Calculated properties

Zn4Sr in I4/mmm, no. 139 / r²SCAN / volume per atom: 19.4 Å³ per atom
SnPbBa2Se3S in Pm, no. 6, +2% uniaxial strain along [001] / PET-OMat-S (machine-learned potential) / volume per atom: 33.0 Å³ per atom
Hf3CN2 in I4/mmm, no. 139 / PBEsol / volume per atom: 11.6 Å³ per atom
Cu2Pt5Pd in I4/mmm, no. 139 / PET-OMat-S (machine-learned potential) / volume per atom: 14.6 Å³ per atom